{"compound": "ZrNiGe", "space_group": "No. 129", "method": "GGA-PBEsol", "average DOS within approximately ±0.2 eV of the Fermi level [states/eV per atom]": 0.519, "arithmetic mean of the Voigt and Reuss shear moduli [GPa]": 84.31, "isotropic Young's modulus in the Voigt–Reuss–Hill (VRH) scheme [GPa]": 215.0, "elastic stiffness coefficient c11 [GPa]": 248.1, "elastic stiffness coefficient c12 [GPa]": 97.85, "elastic stiffness coefficient c13 [GPa]": 114.4}
{"compound": "SnPt2Se6", "space_group": "No. 164", "system": "under biaxial strain of +1.5% in the (0001) plane", "method": "OFR2", "average DOS within approximately ±0.2 eV of the Fermi level [states/eV per atom]": 0.123}
{"compound": "Sn7C", "space_group": "No. 6", "system": "under +1.8% shear between [001] and [010]", "method": "OFR2", "average DOS within approximately ±0.2 eV of the Fermi level [states/eV per atom]": 0.216}
{"compound": "strontium pernitride (SrN2)", "space_group": "No. 139", "method": "GGA-PBEsol", "average DOS within approximately ±0.2 eV of the Fermi level [states/eV per atom]": 0.489, "⟨vF⟩ [10⁵ m/s]": 5.354, "arithmetic mean of the Voigt and Reuss shear moduli [GPa]": 37.91, "isotropic Young's modulus in the Voigt–Reuss–Hill (VRH) scheme [GPa]": 98.07, "elastic stiffness coefficient c11 [GPa]": 108.1, "elastic stiffness coefficient c12 [GPa]": 69.05}
{"compound": "ScAu3Al2", "space_group": "P4/mmm", "method": "r²SCAN", "average DOS within approximately ±0.2 eV of the Fermi level [states/eV per atom]": 0.348, "Drude plasma energy ħω_p averaged over directions [eV]": 6.466, "in-plane Drude plasma frequency [eV]": 6.892, "intraband plasma energy for polarisation parallel to the c axis [eV]": 5.514, "ρ × λ (directional average) [10⁻¹⁶ Ω m²]": 11.31, "bulk resistivity × MFP, basal plane [10⁻¹⁶ Ω m²]": 10.42}
{"compound": "C15 ZrCo2", "method": "vdW-DF-cx", "average DOS within approximately ±0.2 eV of the Fermi level [states/eV per atom]": 1.240}
{"compound": "In2GeS", "space_group": "No. 166", "system": "fixed In2SiS cell", "method": "HSE", "average DOS within approximately ±0.2 eV of the Fermi level [states/eV per atom]": 0.332, "⟨vF⟩ [10⁵ m/s]": 9.482}
{"compound": "SrCuSn", "space_group": "P63/mmc", "system": "on the lattice of SrCuGe", "method": "GGA-PBEsol", "average DOS within approximately ±0.2 eV of the Fermi level [states/eV per atom]": 0.676, "Drude plasma energy ħω_p averaged over directions [eV]": 5.041, "in-plane Drude plasma frequency [eV]": 6.091, "intraband plasma energy for polarisation parallel to the c axis [eV]": 1.427, "ρ × λ (directional average) [10⁻¹⁶ Ω m²]": 14.24, "bulk resistivity × MFP, basal plane [10⁻¹⁶ Ω m²]": 10.25}
{"compound": "ScPt2Pb", "space_group": "No. 225", "system": "fixed ScCo2Pb cell", "method": "r²SCAN", "average DOS within approximately ±0.2 eV of the Fermi level [states/eV per atom]": 0.426, "⟨vF⟩ [10⁵ m/s]": 7.187}
{"compound": "TiTaCo2Si2", "space_group": "No. 38", "system": "under biaxial strain of -1.2% in the (010) plane", "method": "MS1", "average DOS within approximately ±0.2 eV of the Fermi level [states/eV per atom]": 0.667, "total energy per atom referenced to zero strain [meV/atom]": 2.059, "average in-plane stress (tensile positive) [GPa]": -1.669}
{"compound": "TaAlC2", "space_group": "No. 123", "system": "fixed HfAlC2 cell", "method": "HSE", "average DOS within approximately ±0.2 eV of the Fermi level [states/eV per atom]": 0.156, "⟨vF⟩ [10⁵ m/s]": 5.745}
{"compound": "cadmium(II) oxide (CdO)", "space_group": "No. 225", "method": "DFT-LDA", "average DOS within approximately ±0.2 eV of the Fermi level [states/eV per atom]": 0.253, "⟨vF⟩ [10⁵ m/s]": 2.312}
{"compound": "CrWN2", "space_group": "Pmm2", "method": "revTPSS", "average DOS within approximately ±0.2 eV of the Fermi level [states/eV per atom]": 0.665, "⟨vF⟩ [10⁵ m/s]": 3.172}
{"compound": "W2IrCu", "space_group": "I4/mmm", "method": "HSE", "average DOS within approximately ±0.2 eV of the Fermi level [states/eV per atom]": 0.737, "⟨vF⟩ [10⁵ m/s]": 4.255, "elastic stiffness coefficient c11 [GPa]": 330.5, "elastic stiffness coefficient c12 [GPa]": 337.5, "elastic stiffness coefficient c13 [GPa]": 231.4, "elastic stiffness coefficient c33 [GPa]": 425.4}
{"compound": "CrB-type YGe", "system": "-3.6% uniaxial deformation along [100]", "method": "r²SCAN", "average DOS within approximately ±0.2 eV of the Fermi level [states/eV per atom]": 0.512, "⟨vF⟩ [10⁵ m/s]": 4.534, "σ_uniaxial (tensile > 0) [GPa]": -4.396}
{"compound": "Hf2MoCu", "space_group": "No. 225", "system": "fixed Hf2MoPd cell", "method": "DFT-LDA", "average DOS within approximately ±0.2 eV of the Fermi level [states/eV per atom]": 0.722, "⟨vF⟩ [10⁵ m/s]": 4.020}
{"compound": "L21 NbRu2Al", "system": "+1% uniaxial deformation along [111]", "method": "MS1", "average DOS within approximately ±0.2 eV of the Fermi level [states/eV per atom]": 0.039, "total energy per atom referenced to zero strain [meV/atom]": 1.454, "σ_uniaxial (tensile > 0) [GPa]": 3.389}
{"compound": "In5P2Bi3", "space_group": "I-4m2", "method": "HISS", "average DOS within approximately ±0.2 eV of the Fermi level [states/eV per atom]": 0.028}
{"compound": "Hf2NbN2", "space_group": "No. 166", "method": "GGA-PBEsol", "average DOS within approximately ±0.2 eV of the Fermi level [states/eV per atom]": 0.410, "Drude plasma energy ħω_p averaged over directions [eV]": 4.838, "in-plane Drude plasma frequency [eV]": 4.005, "intraband plasma energy for polarisation parallel to the c axis [eV]": 6.175, "ρ × λ (directional average) [10⁻¹⁶ Ω m²]": 11.67, "bulk resistivity × MFP, basal plane [10⁻¹⁶ Ω m²]": 16.37}
{"compound": "Co4Al3Ge", "space_group": "No. 123", "system": "under biaxial strain of -1% in the (001) plane", "method": "DFT-LDA", "average DOS within approximately ±0.2 eV of the Fermi level [states/eV per atom]": 0.634, "spin polarization near EF [%]": 8.32, "highest spin magnetic moment among all atomic sites [μB]": 0.404}
{"compound": "WV3C4", "space_group": "No. 25", "method": "TM", "average DOS within approximately ±0.2 eV of the Fermi level [states/eV per atom]": 0.946}
{"compound": "MgPt2In", "space_group": "No. 139", "system": "under biaxial strain of -1.5% in the (001) plane", "method": "r2SCAN-L", "average DOS within approximately ±0.2 eV of the Fermi level [states/eV per atom]": 0.228, "⟨vF⟩ [10⁵ m/s]": 10.79, "total energy per atom referenced to zero strain [meV/atom]": 4.870, "average in-plane stress (tensile positive) [GPa]": -3.122}
{"compound": "Pd2Si", "space_group": "P-62m", "method": "GGA-PBEsol", "average DOS within approximately ±0.2 eV of the Fermi level [states/eV per atom]": 0.199}
{"compound": "FePbF6", "space_group": "No. 225", "method": "r2SCAN+rVV10", "average DOS within approximately ±0.2 eV of the Fermi level [states/eV per atom]": 0.100, "spin polarization near EF [%]": -56.46, "highest spin magnetic moment among all atomic sites [μB]": 3.968}
{"compound": "CaMg3Au4", "space_group": "P4/mmm", "method": "DFT-LDA", "average DOS within approximately ±0.2 eV of the Fermi level [states/eV per atom]": 0.332}
{"compound": "Mo6B3C", "space_group": "Amm2", "system": "-1% biaxial strain in the (001) plane", "method": "r²SCAN", "average DOS within approximately ±0.2 eV of the Fermi level [states/eV per atom]": 0.479}
{"compound": "MgPd5", "space_group": "No. 189", "method": "TM", "average DOS within approximately ±0.2 eV of the Fermi level [states/eV per atom]": 1.263}
{"compound": "Mg4AuCu", "space_group": "No. 97", "method": "DFT-LDA", "average DOS within approximately ±0.2 eV of the Fermi level [states/eV per atom]": 0.358}
{"compound": "Fe3CoNi2", "space_group": "No. 47", "method": "AM05", "average DOS within approximately ±0.2 eV of the Fermi level [states/eV per atom]": 0.935, "spin polarization near EF [%]": -41.38, "highest spin magnetic moment among all atomic sites [μB]": 2.539}
{"compound": "BaEu3Zn2", "space_group": "No. 99", "method": "r²SCAN", "average DOS within approximately ±0.2 eV of the Fermi level [states/eV per atom]": 1.094, "spin polarization near EF [%]": 12.77, "arithmetic mean of the Voigt and Reuss shear moduli [GPa]": 13.93, "isotropic Young's modulus in the Voigt–Reuss–Hill (VRH) scheme [GPa]": 33.48, "elastic stiffness coefficient c11 [GPa]": 39.86, "elastic stiffness coefficient c12 [GPa]": 12.40}
{"compound": "FeIr2Cd3", "space_group": "No. 123", "system": "fixed FeIr2Al3 cell", "method": "BLYP", "average DOS within approximately ±0.2 eV of the Fermi level [states/eV per atom]": 0.568, "spin polarization near EF [%]": -53.19, "highest spin magnetic moment among all atomic sites [μB]": 2.223}
{"compound": "AgCuSb", "space_group": "F-43m", "system": "-3% biaxial strain in the (001) plane", "method": "BEEF-vdW", "average DOS within approximately ±0.2 eV of the Fermi level [states/eV per atom]": 0.368, "⟨vF⟩ [10⁵ m/s]": 9.004, "average in-plane stress (tensile positive) [GPa]": -2.167}